Within DFT (r2SCAN), rhombohedral Mg2Al3Sn (R-3m) is found to have an electrons per atom (filled shells, Al 3p) of 2.5, a band centre from the Fermi level (filled shells, Al 3p) of -3.95 eV, an electrons per atom (filled shells, Sn 5s) of 1.5, a band centre from the Fermi level (filled shells, Sn 5s) of -7.25 eV, an electrons per atom (filled shells, Sn 5p) of 3.2 and a band centre from the Fermi level (filled shells, Sn 5p) of -3.37 eV.

Within r²SCAN+U, LiNbO3-type FeScO3 is found to have an electrons per atom (filled shells, Fe 3d) of 5.7, a band centre from the valence band top (filled shells, Fe 3d) of -5.28 eV, an electrons per atom (filled shells, Sc 3d) of 1.2, a band centre from the valence band top (filled shells, Sc 3d) of -2.79 eV, an electrons per atom (filled shells, O 2p) of 5.1 and a band centre from the valence band top (filled shells, O 2p) of -2.26 eV.

trigonal KCaScCl6 (P-31c) was studied in r²SCAN+rVV10, where its electrons per atom (filled shells, K 3p) equals 6.0, its band centre from the valence band top (filled shells, K 3p) equals -10.77 eV, its electrons per atom (filled shells, Sc 3d) equals 1.5, its electrons per atom (filled shells, Cl 3p) equals 5.6 and its band centre from the valence band top (filled shells, Cl 3p) equals -1.05 eV.

C28H24N4O14S6 (P-1) was studied in r²SCAN+rVV10, where its electrons per atom (filled shells, N 2p) equals 1.8, its band centre from the valence band top (filled shells, N 2p) equals -8.16 eV, its electrons per atom (filled shells, S 3p) equals 3.5 and its band centre from the valence band top (filled shells, S 3p) equals -3.35 eV.

monoclinic BaPt2Sb2 (C2/m) was studied in r²SCAN+rVV10, where its electrons per atom (filled shells, Sb 5p) equals 3.6 and its band centre from the Fermi level (filled shells, Sb 5p) equals -3.55 eV.

Within r²SCAN+rVV10, triclinic C12H15NO4 (P-1) is found to have an electrons per atom (filled shells, N 2p) of 1.9 and a band centre from the valence band top (filled shells, N 2p) of -8.60 eV.

Pb2Cu(OH)4Cl2 (P4mm) was studied in r²SCAN+U+rVV10, where its electrons per atom (filled shells, O 2p) equals 5.0, its band centre from the valence band top (filled shells, O 2p) equals -3.38 eV, its electrons per atom (filled shells, H 1s) equals 0.3, its band centre from the valence band top (filled shells, H 1s) equals -5.88 eV, its electrons per atom (filled shells, Cl 3p) equals 5.6 and its band centre from the valence band top (filled shells, Cl 3p) equals -1.80 eV.

Hf2V3Ru (R-3m) was studied in DFT (r2SCAN), where its electrons per atom (filled shells, Hf 5d) equals 3.1, its band centre from the Fermi level (filled shells, Hf 5d) equals -1.45 eV, its electrons per atom (filled shells, V 3d) equals 3.9, its band centre from the Fermi level (filled shells, V 3d) equals -1.23 eV, its electrons per atom (filled shells, Ru 4d) equals 7.3 and its band centre from the Fermi level (filled shells, Ru 4d) equals -2.78 eV.

monoclinic C14H12N4O3S (P2_1) was studied in r²SCAN+rVV10, where its electrons per atom (filled shells, N 2p) equals 3.2, its band centre from the valence band top (filled shells, N 2p) equals -5.07 eV, its electrons per atom (filled shells, S 3p) equals 2.7 and its band centre from the valence band top (filled shells, S 3p) equals -5.12 eV.

hexagonal Sc2Co3Pd (P6_3/mmc) was studied in DFT (r2SCAN), where its electrons per atom (filled shells, Sc 3d) equals 1.9, its band centre from the Fermi level (filled shells, Sc 3d) equals -2.18 eV, its electrons per atom (filled shells, Co 3d) equals 7.8, its band centre from the Fermi level (filled shells, Co 3d) equals -2.38 eV, its electrons per atom (filled shells, Pd 4d) equals 9.3 and its band centre from the Fermi level (filled shells, Pd 4d) equals -3.85 eV.

Within DFT (r2SCAN), tetragonal EuRhSi3 (I4mm) is found to have an electrons per atom (filled shells, Eu 5d) of 2.0, a band centre from the Fermi level (filled shells, Eu 5d) of -3.58 eV, an electrons per atom (filled shells, Eu 4f) of 6.7, a band centre from the Fermi level (filled shells, Eu 4f) of -0.40 eV, an electrons per atom (filled shells, Rh 4d) of 8.4 and a band centre from the Fermi level (filled shells, Rh 4d) of -3.43 eV.

triclinic Y4Ni3MnO12 (P-1) was studied in r²SCAN+U, where its electrons per atom (filled shells, Y 4d) equals 1.2, its band centre from the valence band top (filled shells, Y 4d) equals -3.33 eV, its electrons per atom (filled shells, Ni 3d) equals 8.1, its band centre from the valence band top (filled shells, Ni 3d) equals -3.35 eV, its electrons per atom (filled shells, Mn 3d) equals 4.8 and its band centre from the valence band top (filled shells, Mn 3d) equals -4.14 eV.

Within DFT (r2SCAN), tetragonal Pd7GaAs2 (I4/mmm) is found to have an electrons per atom (filled shells, Pd 4d) of 9.2, a band centre from the Fermi level (filled shells, Pd 4d) of -3.26 eV, an electrons per atom (filled shells, Ga 4s) of 1.2, a band centre from the Fermi level (filled shells, Ga 4s) of -6.77 eV, an electrons per atom (filled shells, Ga 4p) of 2.0 and a band centre from the Fermi level (filled shells, Ga 4p) of -3.93 eV.

hexagonal Ca2Pd6Zn9 (P6/mmm) was studied in DFT (r2SCAN), where its electrons per atom (filled shells, Pd 4d) equals 9.6, its band centre from the Fermi level (filled shells, Pd 4d) equals -3.18 eV, its electrons per atom (filled shells, Zn 3d) equals 10 and its band centre from the Fermi level (filled shells, Zn 3d) equals -7.54 eV.

Within DFT (r2SCAN), cubic YTaRu2 (Fm-3m) is found to have an electrons per atom (filled shells, Y 4d) of 2.2, a band centre from the Fermi level (filled shells, Y 4d) of -3.11 eV, an electrons per atom (filled shells, Ta 5d) of 3.6, a band centre from the Fermi level (filled shells, Ta 5d) of -2.97 eV, an electrons per atom (filled shells, Ru 4d) of 7.4 and a band centre from the Fermi level (filled shells, Ru 4d) of -2.81 eV.

Within DFT (r2SCAN), Ce3Ga (Pm-3m) is found to have an electrons per atom (filled shells, Ce 5d) of 2.3, a band centre from the Fermi level (filled shells, Ce 5d) of -1.30 eV, an electrons per atom (filled shells, Ce 4f) of 1.1, a band centre from the Fermi level (filled shells, Ce 4f) of -0.45 eV, an electrons per atom (filled shells, Ga 4s) of 1.1 and a band centre from the Fermi level (filled shells, Ga 4s) of -5.82 eV.

TiPd14Sn (P4/mmm) was studied in DFT (r2SCAN), where its electrons per atom (filled shells, Ti 3d) equals 2.6, its band centre from the Fermi level (filled shells, Ti 3d) equals -2.64 eV, its electrons per atom (filled shells, Pd 4d) equals 9.3, its band centre from the Fermi level (filled shells, Pd 4d) equals -2.66 eV, its electrons per atom (filled shells, Sn 5s) equals 1.3 and its band centre from the Fermi level (filled shells, Sn 5s) equals -8.37 eV.

Within r²SCAN+rVV10, monoclinic CuAl5Po8 (C2) is found to have an electrons per atom (filled shells, Cu 3d) of 9.8, a band centre from the valence band top (filled shells, Cu 3d) of -1.82 eV, an electrons per atom (filled shells, Al 3p) of 1.8, a band centre from the valence band top (filled shells, Al 3p) of -4.57 eV, an electrons per atom (filled shells, Po 6p) of 4.3 and a band centre from the valence band top (filled shells, Po 6p) of -2.84 eV.

Within DFT (r2SCAN), cubic Ba2InZrO6 (Fm-3m) is found to have an electrons per atom (filled shells, Zr 4d) of 1.9, a band centre from the Fermi level (filled shells, Zr 4d) of -2.54 eV, an electrons per atom (filled shells, O 2p) of 5.1 and a band centre from the Fermi level (filled shells, O 2p) of -1.50 eV.

Within r²SCAN+rVV10, C10H18CaO5 (P-1) is found to have an electrons per atom (filled shells, H 1s) of 0.7, a band centre from the valence band top (filled shells, H 1s) of -4.13 eV, an electrons per atom (filled shells, C 2p) of 2.8, a band centre from the valence band top (filled shells, C 2p) of -3.88 eV, an electrons per atom (filled shells, O 2p) of 4.8 and a band centre from the valence band top (filled shells, O 2p) of -2.57 eV.

RbNpSn2Br8 (P2/m) was studied in r²SCAN+U, where its electrons per atom (filled shells, Rb 4p) equals 6.0, its band centre from the valence band top (filled shells, Rb 4p) equals -10.21 eV, its electrons per atom (filled shells, Np 6d) equals 1.7, its electrons per atom (filled shells, Np 5f) equals 4.2, its band centre from the valence band top (filled shells, Np 5f) equals -0.50 eV and its electrons per atom (filled shells, Sn 5s) equals 2.0.

monoclinic MnGe2F6 (P2_1/c) was studied in r²SCAN+U, where its electrons per atom (filled shells, Mn 3d) equals 5.1, its band centre from the valence band top (filled shells, Mn 3d) equals -1.78 eV, its electrons per atom (filled shells, Ge 4s) equals 1.6, its band centre from the valence band top (filled shells, Ge 4s) equals -4.04 eV, its electrons per atom (filled shells, Ge 4p) equals 1.0 and its band centre from the valence band top (filled shells, Ge 4p) equals -3.56 eV.

triclinic C14H16O4S (P-1) was studied in r²SCAN+rVV10, where its electrons per atom (filled shells, C 2p) equals 2.7, its band centre from the valence band top (filled shells, C 2p) equals -5.28 eV, its electrons per atom (filled shells, H 1s) equals 0.7, its band centre from the valence band top (filled shells, H 1s) equals -5.26 eV, its electrons per atom (filled shells, O 2p) equals 4.4 and its band centre from the valence band top (filled shells, O 2p) equals -4.66 eV.

tetragonal ZrTiSn (I4/mmm) was studied in DFT (r2SCAN), where its electrons per atom (filled shells, Sn 5p) equals 3.2 and its band centre from the Fermi level (filled shells, Sn 5p) equals -2.66 eV.

Within r²SCAN+rVV10, tetragonal Al2GeTe4 (I-4) is found to have an electrons per atom (filled shells, Te 5p) of 4.3 and a band centre from the valence band top (filled shells, Te 5p) of -3.10 eV.

Within r²SCAN+rVV10, tetragonal RbPdPSe4 (I4/mcm) is found to have an electrons per atom (filled shells, Rb 4p) of 6.0, a band centre from the valence band top (filled shells, Rb 4p) of -10.45 eV, an electrons per atom (filled shells, Pd 4d) of 9.0, a band centre from the valence band top (filled shells, Pd 4d) of -2.07 eV, an electrons per atom (filled shells, P 3p) of 2.9 and an electrons per atom (filled shells, Se 4p) of 4.5.

Within DFT (r2SCAN), Ce3Zn11 (Immm) is found to have an electrons per atom (filled shells, Ce 5d) of 3.2, a band centre from the Fermi level (filled shells, Ce 5d) of -2.17 eV, an electrons per atom (filled shells, Ce 4f) of 1.2, a band centre from the Fermi level (filled shells, Ce 4f) of -0.36 eV, an electrons per atom (filled shells, Zn 3d) of 9.9 and a band centre from the Fermi level (filled shells, Zn 3d) of -7.42 eV.

Cs3TlAs2 (Ibam) was studied in r²SCAN+rVV10, where its electrons per atom (filled shells, Cs 5p) equals 5.9, its band centre from the valence band top (filled shells, Cs 5p) equals -9.55 eV, its electrons per atom (filled shells, Tl 6s) equals 1.3, its band centre from the valence band top (filled shells, Tl 6s) equals -5.89 eV, its electrons per atom (filled shells, Tl 6p) equals 1.8 and its electrons per atom (filled shells, As 4s) equals 1.7.

Within r²SCAN+rVV10, Ca4InSnP2 (Amm2) is found to have an electrons per atom (filled shells, In 5s) of 1.6, a band centre from the Fermi level (filled shells, In 5s) of -4.94 eV, an electrons per atom (filled shells, In 5p) of 2.3, an electrons per atom (filled shells, Sn 5s) of 1.7, a band centre from the Fermi level (filled shells, Sn 5s) of -6.82 eV and an electrons per atom (filled shells, Sn 5p) of 3.1.

monoclinic TlBiGeS4 (P2_1/c) was studied in r²SCAN+rVV10, where its electrons per atom (filled shells, Tl 6s) equals 1.9, its band centre from the valence band top (filled shells, Tl 6s) equals -3.79 eV, its electrons per atom (filled shells, Tl 6p) equals 0.9, its electrons per atom (filled shells, Bi 6s) equals 2.0, its band centre from the valence band top (filled shells, Bi 6s) equals -9.68 eV and its electrons per atom (filled shells, Bi 6p) equals 2.1.

Within DFT (r2SCAN), orthorhombic RhIrO4 (Cmmm) is found to have an electrons per atom (filled shells, Rh 4d) of 7.1, a band centre from the Fermi level (filled shells, Rh 4d) of -3.38 eV, an electrons per atom (filled shells, Ir 5d) of 6.6, a band centre from the Fermi level (filled shells, Ir 5d) of -4.13 eV, an electrons per atom (filled shells, O 2p) of 4.8 and a band centre from the Fermi level (filled shells, O 2p) of -5.13 eV.

monoclinic C18H22I2N2O7 (C2) was studied in r²SCAN+rVV10, where its electrons per atom (filled shells, N 2p) equals 3.9, its band centre from the valence band top (filled shells, N 2p) equals -8.13 eV, its electrons per atom (filled shells, I 5p) equals 4.9 and its band centre from the valence band top (filled shells, I 5p) equals -1.62 eV.